First-principles data

Formula & Symmetry & Case & Method & Result \\
\hline
V2Fe2PtNi3 & I4mm, No. 107 & - & DFT-PBEsol & wavenumber of the lowest-lying optical phonon at the Brillouin zone centre (negative if imaginary) 121.6 cm^-1 \\
CuAg & P21/m & - & HISS & cell volume per atom 15.0 Å³/atom \\
Ti3Sb4 & I4/mmm, No. 139 & - & DFT (r2SCAN) & average DOS within approximately ±0.2 eV of the Fermi level 0.638 states/eV per atom \\
Co3Ni & P-6m2 & at 8 GPa & optB86b-vdW+SOC & net magnetization 1.33 μB per atom \\
Al2Ge2TeSe & P2/m, No. 10 & - & r2SCAN0 & theoretical minimum direct energy gap 2.407 eV \\
Hg2Zn5S5Se2 & R3m, No. 160 & under biaxial strain of -0.8% in the (0001) plane & DFT-PBEsol & orientationally averaged effective hole mass (harmonic average) 0.301 m₀; strain energy 1.190 meV per atom; half-trace of the in-plane stress tensor (compression negative) -0.974 GPa \\
RhPdNi2Ge2 & P4mm, No. 99 & - & RPA@r2SCAN & formation enthalpy -0.43 eV/atom \\
Mg4Te3S & Amm2, No. 38 & - & OFR2 & theoretical minimum direct energy gap 1.997 eV \\